VCr$_{3}$MgS$_{8}$ [R3m], substitutional Sn on the Cr site (Sn$_{\mathrm{Cr}}$), site fraction 1/6 / GW (G₀W₀@r²SCAN) / theoretical maximum bandgap in the neighbourhood of the Fermi energy 1.093 eV / theoretical highest occupied to lowest unoccupied eigenvalue gap 1.093 eV
NbYAsO [P4/nmm], neutral As vacancy (V$_{\mathrm{As}}$), 32-atom cell, μ$_{i}$ = μ$_{i}$(pure element) / AM05 (remark: doubtful: it includes the strain energy of another functional's geometry) / E$_{form}$ 3.20 eV